Calculated properties

amorphous InGaZnO4 quenched at 270 K/ps, In atom (bonded to 6 O at 2.02 to 2.37 Å), defect-free, quenched sample 3 | HSE06 on r²SCAN geometries (remark: such values missed their lab check, which had only other elements; a learned potential made the glass) | quadrupole coupling C_Q of ¹¹⁵In: -242 MHz